We ran r²SCAN on HSE06 geometries on the (V<sub>Ga</sub> + H<sub>i</sub>) complex in GaN (charge +1, spin 3/2, about Cs symmetry, nucleus: Ga with 4 N at 1.93 to 1.95 Å, 1.95 Å from the atom with the most spin, mean of 2 alike) (remark: a state with opposed spins is lower; the ground state is unsure; the isotropic part lacks core polarization; in a test radical the isotropic part was over 25% off the all-electron value) and found that its isotropic hf interaction constant a of ⁶⁹Ga is -34.7 MHz and its axial hyperfine coupling constant b of ⁶⁹Ga (with A∥ = a + 2b) is 0.98 MHz.